When the (001) surface of NaSO2 (P2/c) (5.8 Å film) is calculated with HSE06 hybrid DFT, the theoretical band gap is 3.8 eV. When a neutral O vacancy (next to 2 Fe) in BaLa4FeCu4O13 (P4/m) (46-atom cell) is calculated with r2SCAN meta-GGA, the avg. 1NN radial relaxation around the defect (+ outward, − inward) is -0.046 Å and the maximum atomic displacement in the host lattice is 0.223 Å. When the (110) surface of InSn2Sb (I-42d) (9.3 Å film) is calculated with HSE06 hybrid DFT, the theoretical band gap is 0.0 eV. We ran r2SCAN meta-GGA on a neutral vacancy on the Mg sublattice (v_Mg) (site 2 of 3) in CaMg₆VO₈ (P4/mmm, tetragonal) (32-atom cell, from the pure elements) (remark: doubtful: the run may have ended in a false, metastable or unconverged electronic or spin state) and found that its defect formation energy is 3.3 eV. We ran HSE06+D3 on a sheet of VTe₂H (R3m, rhombohedral) (2 layers) and found that its theoretical lowest direct bandgap is 1.880 eV and its hole conductivity effective mass (directional harmonic mean) is 0.325 m_e. We ran r2SCAN meta-GGA on Zn₂Sn₂AsSb₃ (C2, monoclinic) and found that its average volume per atom is 30 Å3/atom. When the (010) facet of Ti₃MoC₄ (C2/m, monoclinic) (4.6 Å film) is calculated with HSE06 hybrid DFT, the DOS within ~0.2 eV of EF is 0.312 states/eV per atom. When a Te atom occupying a Mg lattice site (Te_Mg) in MgC₂ (magnesium acetylide) (P4₂/mnm, tetragonal) (25% Te) is calculated with HSE06 hybrid DFT, the theoretical maximum gap around the Fermi energy is 0.654 eV and the theoretical E_LUMO − E_HOMO is 0.654 eV.